Compound  Symmetry  Case  Theory  Remark  Substitutional energy [eV]
tetragonal cadmium diarsenide (CdAs2)  I4_122, No. 98  Mn_As center, sublattice concentration 1/16  MACE-MPA-0 (machine-learned potential)  -  1.6
triclinic SnGe13  P1, No. 1  Sb_Ge center (site 12 of 13), sublattice concentration 1/26  PET-OMAD-S (machine-learned potential)  -  0.6
tetragonal Pt2CuAl3  P-4m2, No. 115  Pb_Al center (next to 4 Pt), sublattice concentration 1/12  HSE06  doubtful: it includes the strain energy of another functional's geometry  1.9
tetragonal CuHf2Bi3  P-4m2, No. 115  Zn_Cu center, sublattice concentration 1/4  r2SCAN  -  -0.4